Calculated properties

1. CoHf6N4 (No. 63): DFT (r2SCAN) density of states at the Fermi level 0.32 per eV per atom
2. SrYAu2Ga2 (No. 164): DFT (r2SCAN) density of states at the Fermi level 0.47 per eV per atom
3. Y2NiP (No. 38): DFT (r2SCAN) density of states at the Fermi level 0.63 per eV per atom
4. CaPdZn (No. 12): DFT (r2SCAN) density of states at the Fermi level 0.40 per eV per atom
5. Na3Cl (No. 123): r2SCAN+rVV10 density of states at the Fermi level 0.28 per eV per atom
6. HfTa4Mo (No. 12): DFT (r2SCAN) density of states at the Fermi level 1.15 per eV per atom
7. HfZrGa2 (No. 109): DFT (r2SCAN) density of states at the Fermi level 0.43 per eV per atom
8. La2YSi2 (No. 127): DFT (r2SCAN) density of states at the Fermi level 0.28 per eV per atom
9. ScCu2Zn (No. 225): DFT (r2SCAN) density of states at the Fermi level 0.57 per eV per atom
10. Y4Au3In (No. 123): DFT (r2SCAN) density of states at the Fermi level 0.56 per eV per atom
11. Mg8PdIn2 (No. 139): DFT (r2SCAN) density of states at the Fermi level 0.31 per eV per atom
12. Fe2Ni3Ir2 (C2/m): DFT (r2SCAN) density of states at the Fermi level 0.87 per eV per atom
13. Pt7Sn (No. 225): DFT (r2SCAN) density of states at the Fermi level 1.17 per eV per atom
14. La2Rh2Si (No. 15): DFT (r2SCAN) density of states at the Fermi level 0.65 per eV per atom
15. MgRuIr6 (No. 123): DFT (r2SCAN) density of states at the Fermi level 0.68 per eV per atom
16. Sc6P2TeSe3 (No. 12): DFT (r2SCAN) density of states at the Fermi level 0.35 per eV per atom
17. Y2Zn5Ga3 (No. 72): DFT (r2SCAN) density of states at the Fermi level 0.31 per eV per atom
18. Cu3Se2 (No. 160): DFT (r2SCAN) density of states at the Fermi level 0.55 per eV per atom
19. SrCa4Rh (Immm): DFT (r2SCAN) density of states at the Fermi level 0.77 per eV per atom
20. SrMg2Ag9 (No. 166): DFT (r2SCAN) density of states at the Fermi level 0.25 per eV per atom
21. La3RhIn3Si2 (No. 189): DFT (r2SCAN) density of states at the Fermi level 0.28 per eV per atom
22. Sr2Ag2Zn3 (No. 12): DFT (r2SCAN) density of states at the Fermi level 0.53 per eV per atom
23. Ba2Cd (No. 139): r2SCAN+rVV10 density of states at the Fermi level 1.04 per eV per atom
24. MgGa2Al2 (No. 139): DFT (r2SCAN) density of states at the Fermi level 0.27 per eV per atom